Computed values

Calculations on TiSn3S3Se5 (space group P3m1, No. 156) with rVV10 (remark: without LO-TO splitting) yield a highest-frequency Γ mode without LO–TO splitting of 305 1/cm. Calculations on In3AlAs2Sb2 (space group Cmm2, No. 35) (-1% strain applied along the [010] axis) with SevenNet-l3i5 (machine-learned potential) (remark: without LO-TO splitting) yield a highest-frequency Γ mode without LO–TO splitting of 307 1/cm.